Computed values

At the r2SCAN+rVV10 level, the band of the rock of CH3 bonded to C (mixed with the C-C stretch of CH3 bonded to C; the 2nd highest in wavenumber of 3 such; one mode per cell) at the reacting site after the step O-H* + SiMe3(OEt) → O-SiMe2(OEt)* + CH4 on α-cristobalite SiO2(101) with 4.9 single silanols per nm² (1.6 nm² cell) (remark: not checked against measurements; the product may have lower forms) shows an infrared intensity per cell for polarization perpendicular to the surface of 3.2 km/mol.
At the PBEsol level, the band of the symmetric C-H stretch of CH3 bonded to Si (one mode per cell) at the reacting site after the step SiH3CH3(g) → SiH2CH3* + H* (at two bonded surface atoms (bare Ge and bare Ge)) on H-terminated Ge(110) (apart from the reaction site) (slab model with a cell area of 1.4 nm²) (remark: not checked against measurements; the product may have lower forms) shows an infrared intensity per cell for polarization perpendicular to the surface of 1.0 km/mol.
According to rev-vdW-DF2, the band of the bend of SiH bonded to two Cl and N (mixed with the symmetric Si-N stretch of NH bonded to two Si; skeletal bend at SiH bonded to two Cl and N; the lower in wavenumber of 2 such; one mode per cell) at the reacting site after the step N-H* + SiHCl3 → N-SiHCl2* + HCl on β-Si3N4(0001) with 6.0 NH2 and 6.0 NH per nm² (1.5 nm² cell) (remark: not checked against measurements; the product may have lower forms) has an infrared intensity per cell for polarization perpendicular to the surface of 14 km/mol.
According to r2SCAN+rVV10, the band of the rock of GeH3 bonded to Si (mixed with the motion of the slab's own bonds; 2 modes per cell) at the reacting site after the step GeH4(g) → GeH3* + H* (at two bonded surface atoms (bare Si and bare Si)) on H-terminated Si(110) (apart from the reaction site) (slab model with a cell area of 1.3 nm²) (remark: not checked against measurements; the product may have lower forms) has an infrared intensity per cell for polarization perpendicular to the surface of 1.2 km/mol.
At the rev-vdW-DF2 level, the band of the scissor of SiH2 bonded to N and O (one mode per cell) at the reacting site before the step O-H* + O-SiH2(NHtBu)* → (O)2SiH2* + tBuNH2 (earlier: SiH2(NHtBu)2 binds at O-H and loses NHtBu as tBuNH2) on a-InGaZnO4 surface at a coverage of 6.9 OH/nm² (slab model with a cell area of 1.2 nm²) (remark: not checked against measurements; one small patch, and a learned potential made the glass) shows an infrared intensity per cell for polarization perpendicular to the surface of 0.3 km/mol.
At the PBEsol level, the band of the Hf-Cl stretch of Cl bonded to Hf (one mode per cell) at the reacting site after the step O-H* + O-HfCl3* → (O)2HfCl2* + HCl (earlier: HfCl4 binds at O-H and loses Cl as HCl) on hydroxylated h-La2O3(0001) (10.0 OH nm⁻²) (slab model with a cell area of 1.2 nm²) (remark: not checked against measurements; one of several forms of this termination; the product may have lower forms; less sure, as it couples to atoms that were held; rough, from few k-points) shows an infrared intensity per cell, sum of the two in-plane polarizations of 100 km/mol.
At the rev-vdW-DF2 level, the band of the wag of NH2 bonded to two Hf (mixed with the Mo-O stretch of O bonded to Hf and Mo; one mode per cell) at the reacting site after the step N-H* + MoO2Cl2 → N-MoO2Cl* + HCl on amine-functionalized monoclinic HfO2(001) (3.8 bridging NH2 per nm², 3.8 bridging OH per nm²) (slab model with a cell area of 1.1 nm²) (remark: not checked against measurements; the product may have lower forms) shows an infrared intensity per cell for polarization perpendicular to the surface of 21 km/mol.
According to PBEsol, the band of the Hf-O stretch of O bonded to two Al and Hf (mixed with the Al-O stretch of O bonded to two Al and Hf; one mode per cell) at the reacting site after the step O-H* + HfI4 → O-HfI3* + HI on hydroxylated (0001) surface of α-Al2O3 at a bridging OH coverage of 15.3 nm⁻² (slab model with a cell area of 1.4 nm²) (remark: not checked against measurements; the product may have lower forms; rough, from few k-points) has an infrared intensity per cell, sum of the two in-plane polarizations of 230 km/mol.
According to rev-vdW-DF2, the band of the antisymmetric deformation of CH3 bonded to N (2 modes per cell) at the reacting site after the step NMe2* → MeN=CH2* + H* (earlier: NMe2 is adsorbed alone) on pristine Mo(110) slab (slab model with a cell area of 1.1 nm²) (remark: not checked against measurements; the product may have lower forms) has an infrared intensity per cell for polarization perpendicular to the surface of 1.1 km/mol.
According to rev-vdW-DF2, the band of the antisymmetric C-H stretch of CH3 bonded to C (2 modes per cell) at the reacting site after the step Pt(MeCp)Me3 → Pt(MeCp)Me2* + Me* on Ru(0001), with a quarter layer of O in hcp hollows (2×2) (1.0 nm² cell) (remark: not checked against measurements; the product may have lower forms) has an infrared intensity per cell for polarization perpendicular to the surface of 2.1 km/mol.
According to PBEsol, the band of the umbrella of CH3 bonded to Si (one mode per cell) at the reacting site after the step SiH3CH3(g) → SiH2CH3* + H* (at the two atoms of one dimer (bare Si and bare Si)) on clean Si0.25Ge0.75(001) with the 2×1 reconstruction (slab model with a cell area of 2.5 nm²) (remark: not checked against measurements; the product may have lower forms; rough, from few k-points) has an infrared intensity per cell, sum of the two in-plane polarizations of 1.7 km/mol.
At the PBEsol level, the band of the Hf-Cl stretch of Cl bonded to Hf and Ti (2 modes per cell) at the reacting site after the step HfCl4 → HfCl3* + Cl* on bare TiN(100) surface (slab model with a cell area of 1.2 nm²) (remark: not checked against measurements; the product may have lower forms; less sure, as it couples to atoms that were held) shows an infrared intensity per cell for polarization perpendicular to the surface of 23 km/mol.
According to r2SCAN+rVV10, the band of the scissor of NH2 bonded to Al and Hf (one mode per cell) at the reacting site after the step N-H* + Hf(NMe2)4 → N-Hf(NMe2)3* + HNMe2 on (NH2 + H)/AlN(10-10) at full coverage (one NH2 atop each surface Al, one H atop each surface N) (slab model with a cell area of 0.9 nm²) (remark: not checked against measurements; noisy force constants; the product may have lower forms) has an infrared intensity per cell for polarization perpendicular to the surface of 1.9 km/mol.